Simulation summary

At the r2SCAN+rVV10 level, cesium hexachlorogermanate (No. 225) shows a modulus of rigidity (G) of 8 GPa and a Young's modulus of 21 GPa.